First-principles data

Q: What does rev-vdW-DF2 give for the reaction Ru(hfac)2(CO)2* → Ru(CF3C(O)CC(CF3)O)(hfac)(CO)2* + H* on Ru(0001) (hfac: hexafluoroacetylacetonate)?
A: The C-H separation at the saddle point for the dissociating bond is 1.62 Å, the ν‡ (magnitude of the imaginary frequency, fixed slab) is 985 1/cm, the net charge on the adsorbate at the saddle point (Bader partitioning) is -1.99 e and the ZPE difference between transition state and initial state is -0.19 eV.

Q: What does rev-vdW-DF2 give for the reaction Ti(CH3)* → Ti(CH2)* + H* on Si-terminated C54-TiSi2(111) (remark: the barrier may be too low, as DFT didn't follow the whole path)?
A: The C-H separation at the saddle point for the dissociating bond is 1.59 Å, the ν‡ (magnitude of the imaginary frequency, fixed slab) is 1106 1/cm, the net charge on the adsorbate at the saddle point (Bader partitioning) is 0.13 e and the ZPE difference between transition state and initial state is -0.09 eV.

Task: estimate the rev-vdW-DF2 result for the reaction Rh(CH2CHCH2)* → Rh(CH2CHCH)* + H* on Rh(211).
Answer: C-H separation at the saddle point for the dissociating bond 1.65 Å, ν‡ (magnitude of the imaginary frequency, fixed slab) 786 1/cm, net charge on the adsorbate at the saddle point (Bader partitioning) -0.09 e and ZPE difference between transition state and initial state -0.13 eV

Q: What does rev-vdW-DF2 give for the step in which adsorbed CHCHCHCCHO and adsorbed O react to give adsorbed CCHCHCCHO and adsorbed OH on Ir(111)?
A: The C-H separation at the saddle point for the dissociating bond is 1.40 Å, the dTS(H-O), forming bond is 1.24 Å, the ν‡ (magnitude of the imaginary frequency, fixed slab) is 1555 1/cm, the net charge on the adsorbate at the saddle point (Bader partitioning) is -1.19 e and the ZPE difference between transition state and initial state is -0.14 eV.

Q: What does rev-vdW-DF2 give for C–H bond scission in adsorbed ethylcyclopentadienyl to give cyclo[C(CHCH3)CHCHCHCH]* + H* on Co(0001)?
A: The C-H separation at the saddle point for the dissociating bond is 1.48 Å, the ν‡ (magnitude of the imaginary frequency, fixed slab) is 849 1/cm, the net charge on the adsorbate at the saddle point (Bader partitioning) is -0.58 e and the ZPE difference between transition state and initial state is -0.15 eV.

Task: estimate the rev-vdW-DF2 result for cyclo[C(CH2CH3)CH2CH2CH2CH2]* → cyclo[C(CH2CH3)CH2CH2CH2CH]* + H* on Al/Ir-terminated IrAl(110).
Answer: C-H separation at the saddle point for the dissociating bond 1.56 Å, ν‡ (magnitude of the imaginary frequency, fixed slab) 772 1/cm, net charge on the adsorbate at the saddle point (Bader partitioning) -0.23 e and ZPE difference between transition state and initial state -0.11 eV

Task: estimate the rev-vdW-DF2 result for the H-transfer step from adsorbed CH2C(O)CHO to the Cu(111) surface, CH2C(O)CHO* → CH2C(O)CO* + H*.
Answer: C-H separation at the saddle point for the dissociating bond 1.71 Å, ν‡ (magnitude of the imaginary frequency, fixed slab) 526 1/cm, net charge on the adsorbate at the saddle point (Bader partitioning) -0.70 e and ZPE difference between transition state and initial state -0.20 eV

Task: estimate the rev-vdW-DF2 result for the breakup of surface-bound HCHO into an adsorbed HCO fragment and one hydrogen adatom on the scandium/silicon-terminated (010) face of ScSi (c the shortest axis, b the longest).
Answer: C-H separation at the saddle point for the dissociating bond 1.92 Å, ν‡ (magnitude of the imaginary frequency, fixed slab) 674 1/cm, net charge on the adsorbate at the saddle point (Bader partitioning) -1.30 e and ZPE difference between transition state and initial state -0.19 eV

Q: What does rev-vdW-DF2 give for the dissociation of adsorbed CH3N(C)CHCH into adsorbed CH3N(C)CHC and H on the Al/Co-terminated CoAl(110) surface?
A: The C-H separation at the saddle point for the dissociating bond is 1.65 Å, the ν‡ (magnitude of the imaginary frequency, fixed slab) is 667 1/cm, the net charge on the adsorbate at the saddle point (Bader partitioning) is -1.47 e and the ZPE difference between transition state and initial state is -0.12 eV.

Task: estimate the rev-vdW-DF2 result for the dissociation of cyclo[CH2CH2CHCHCH]* into CpH* and H* on the Pt(111) surface.
Answer: C-H separation at the saddle point for the dissociating bond 1.41 Å, ν‡ (magnitude of the imaginary frequency, fixed slab) 810 1/cm, net charge on the adsorbate at the saddle point (Bader partitioning) 0.20 e and ZPE difference between transition state and initial state -0.18 eV

Task: estimate the rev-vdW-DF2 result for the surface reaction CH4* → CH3* + H* on the Si-terminated IrSi(011) surface (axes b < a < c).
Answer: C-H separation at the saddle point for the dissociating bond 1.40 Å, ν‡ (magnitude of the imaginary frequency, fixed slab) 1160 1/cm, net charge on the adsorbate at the saddle point (Bader partitioning) -0.24 e and ZPE difference between transition state and initial state -0.11 eV

Q: What does rev-vdW-DF2 give for dissociation of adsorbed Rh(CH2CHCH2)(CO)2 into adsorbed Rh(CH2CCH2)(CO)2 and an adsorbed H atom on Si-terminated MnP-type RhSi(011) (axes b < a < c) (remark: the barrier may be too low, as DFT didn't follow the whole path)?
A: The C-H separation at the saddle point for the dissociating bond is 1.72 Å, the ν‡ (magnitude of the imaginary frequency, fixed slab) is 790 1/cm, the net charge on the adsorbate at the saddle point (Bader partitioning) is -1.19 e and the ZPE difference between transition state and initial state is -0.18 eV.

Q: What does rev-vdW-DF2 give for the reaction CH3C* → CH2C* + H* on W(110)?
A: The C-H separation at the saddle point for the dissociating bond is 1.57 Å, the ν‡ (magnitude of the imaginary frequency, fixed slab) is 942 1/cm, the net charge on the adsorbate at the saddle point (Bader partitioning) is -1.10 e and the ZPE difference between transition state and initial state is -0.13 eV.

Task: estimate the rev-vdW-DF2 result for the reaction cyclo[C(CHCH3)CHCHCHCH]* → cyclo[C(CHCH2)CHCHCHCH]* + H* on Mo(110).
Answer: C-H separation at the saddle point for the dissociating bond 1.51 Å, ν‡ (magnitude of the imaginary frequency, fixed slab) 934 1/cm, net charge on the adsorbate at the saddle point (Bader partitioning) -1.39 e and ZPE difference between transition state and initial state -0.15 eV

Q: What does rev-vdW-DF2 give for the dissociation of adsorbed CH2CH into adsorbed CH2C and H on the N/Ti-terminated TiN(100) surface?
A: The C-H separation at the saddle point for the dissociating bond is 1.78 Å, the ν‡ (magnitude of the imaginary frequency, fixed slab) is 699 1/cm, the net charge on the adsorbate at the saddle point (Bader partitioning) is -0.57 e and the ZPE difference between transition state and initial state is -0.12 eV.

Q: What does rev-vdW-DF2 give for surface decomposition of CH2CHCH* to CHCHCH* + H* on the Al termination of θ-CuAl2(001)?
A: The C-H separation at the saddle point for the dissociating bond is 1.65 Å, the ν‡ (magnitude of the imaginary frequency, fixed slab) is 907 1/cm, the net charge on the adsorbate at the saddle point (Bader partitioning) is -2.32 e and the ZPE difference between transition state and initial state is -0.19 eV.

Q: What does rev-vdW-DF2 give for CHNH* → CNH* + H* on the Mo/N-terminated β-Mo2N(001) surface?
A: The C-H separation at the saddle point for the dissociating bond is 1.55 Å, the ν‡ (magnitude of the imaginary frequency, fixed slab) is 765 1/cm, the net charge on the adsorbate at the saddle point (Bader partitioning) is -1.15 e and the ZPE difference between transition state and initial state is -0.13 eV.

Q: What does rev-vdW-DF2 give for cyclo[C(CH2CH3)CH2CH2CH2CH2]* → cyclo[C(CH2CH3)CH2CH2CH2CH]* + H* on Al/Ni-terminated NiAl(110)?
A: The C-H separation at the saddle point for the dissociating bond is 1.45 Å, the ν‡ (magnitude of the imaginary frequency, fixed slab) is 503 1/cm, the net charge on the adsorbate at the saddle point (Bader partitioning) is 0.08 e and the ZPE difference between transition state and initial state is -0.21 eV.

Q: What does rev-vdW-DF2 give for the surface reaction CH3C(CH)CH3* → CH3C(C)CH3* + H* on the Al-terminated γ-TiAl(110) surface?
A: The C-H separation at the saddle point for the dissociating bond is 1.64 Å, the ν‡ (magnitude of the imaginary frequency, fixed slab) is 923 1/cm, the net charge on the adsorbate at the saddle point (Bader partitioning) is -2.25 e and the ZPE difference between transition state and initial state is -0.15 eV.

Q: What does rev-vdW-DF2 give for the elementary step CH3CCH* + * → CH3CC* + H* on TaSi2(10-12) with Si termination (remark: the surface itself rearranges)?
A: The C-H separation at the saddle point for the dissociating bond is 1.63 Å, the ν‡ (magnitude of the imaginary frequency, fixed slab) is 969 1/cm, the net charge on the adsorbate at the saddle point (Bader partitioning) is -1.43 e and the ZPE difference between transition state and initial state is -0.17 eV.